First-principles data

## LiAg2 (space group P-3m1)
PBEsol+D3(BJ) results
remark: doubtful: it includes the strain energy of another functional's geometry
formation enthalpy: -0.1 eV/atom

## BiVC2 (space group P6_3mc)
PET-OMAD-S (machine-learned potential) results
remark: doubtful: it includes the strain energy of another functional's geometry
formation enthalpy: 0.9 eV/atom

## AlB6N4Sb3 (space group Cm)
AM05 results
formation enthalpy: -0.5 eV/atom

## Ru2O3 (space group R-3c)
PBE results
remark: doubtful: it includes the strain energy of another functional's geometry
formation enthalpy: -0.7 eV/atom

## Ni3In5Sn3Sb (space group Amm2)
LDA results
formation enthalpy: -0.1 eV/atom

## Ga4Al4NP7 (space group Cm)
SevenNet-0 (machine-learned potential) results
formation enthalpy: -0.5 eV/atom

## La2PbTiO6 (space group I4/m)
MACE-MPA-0 (machine-learned potential) results
formation enthalpy: -2.8 eV/atom

## Cd4S2SeTe (space group Pm)
LDA results
remark: doubtful: it includes the strain energy of another functional's geometry
formation enthalpy: -0.4 eV/atom

## La3MnBi5 (space group P6_3/mcm)
PBE results
formation enthalpy: -0.6 eV/atom

## Eu3Ru3GaAl8 (space group P4/mmm)
PBE+U results
formation enthalpy: -0.3 eV/atom

## NiMo (space group P4/mmm)
LDA results
formation enthalpy: 0.0 eV/atom

## Ti4CrFe2Ir (space group R3m)
PBEsol results
remark: doubtful: it includes the strain energy of another functional's geometry
formation enthalpy: -0.5 eV/atom